First-principles data

When the gas-phase dissociative ionization e⁻ + SiH2(NMe2)2 → SiH2(NMe2)⁺ + NMe2 + 2 e⁻ is calculated with B2GP-PLYP-D3(BJ)//ωB97X-D3(BJ) (remark: not checked against measurements), the thermochemical threshold energy at 0 K is 10.13 eV.